DFT results

Crystal & Case & Theory & Remark & Result \\
\hline
O(2×2)/Ru(0001) surface with hcp-site O at 1/4 ML coverage & C atom (bonded to H, 2 C and Hf; one of 5 alike) of intact adsorbed HfCp(NMe2)3, surface coverage 0.99 nm⁻² & r²SCAN on r²SCAN+rVV10 geometries & - & initial-state Bader charge of C (no core hole) -0.13 e; net Bader charge of the core-ionized carbon atom, core-hole charge included -1.30 e; extra electrons in the adsorbate's Bader volumes with the core hole relative to the ground state (overestimate of charge transfer) 0.58; initial-state C 1s CLS range over like atoms (max − min) 0.12 eV \\
α-cristobalite SiO2(101) with 4.9 Q³ silanols/nm² & C atom (in C7H11HfO2; bonded to 3 H and C) of the adsorbed product of the step O-Hf(MeCp)2(OMe)* + H2O → O-Hf(MeCp)(OH)(OMe)* + MeCpH (earlier: Hf(MeCp)2Me(OMe) binds at O-H and loses Me as CH4), surface coverage 0.61 nm⁻² & r²SCAN on r²SCAN+rVV10 geometries & the product may have lower forms & initial-state Bader charge of C (no core hole) 0.02 e; net Bader charge of the core-ionized carbon atom, core-hole charge included -1.12 e; extra electrons in the adsorbate's Bader volumes with the core hole relative to the ground state (overestimate of charge transfer) 0.04 \\